Simulation summary

Compound	Symmetry	System	Method	Work function φ [eV]
HfTaN	P4/nmm	(001) surface	PBEsol	3.13
V<sub>6</sub>MnGa (0001)	R-3m, no. 166	-	r²SCAN	4.42
V<sub>3</sub>GaC (0 1 0)	Cmcm, no. 63	-	r²SCAN	4.62
Sc2CuSi3	Fmmm	(111) surface	r²SCAN	4.36
LuRh (1 1 1)	Pm-3m, no. 221	-	r²SCAN	3.50
ThPb (1 1 2)	I4<sub>1</sub>/amd, no. 141	-	r²SCAN	3.67
BaPtBi (1 0 1)	Pnma, no. 62	-	r²SCAN+rVV10	2.27
MoNiP (1 1 2)	Pnma, no. 62	treated as non-magnetic	r²SCAN	4.72
ErTl7	P4/mmm	(113) surface	r²SCAN+rVV10	3.81
Mg<sub>2</sub>IrCu<sub>3</sub> (02-21)	R-3m, no. 166	-	r²SCAN	4.18
Sc<sub>3</sub>Zr<sub>2</sub>Sb<sub>3</sub> (11-22)	P6<sub>3</sub>/mcm, no. 193	-	r²SCAN	3.54
LaAl<sub>4</sub> (1 0 3)	I4/mmm, no. 139	-	r²SCAN+rVV10	4.10
MnAl<sub>5</sub> (11-26)	R-3c, no. 167	-	r²SCAN	4.18
CaNi<sub>3</sub>Al<sub>2</sub> (20-21)	P6/mmm, no. 191	treated as non-magnetic	r²SCAN+rVV10	3.91
Nd<sub>2</sub>Co<sub>2</sub>Ga (1 1 2)	Immm, no. 71	-	r²SCAN	3.13
zirconium digermanide (ZrGe<sub>2</sub>)	Cmcm, no. 63	(1 3 0)-oriented surface	r²SCAN	4.16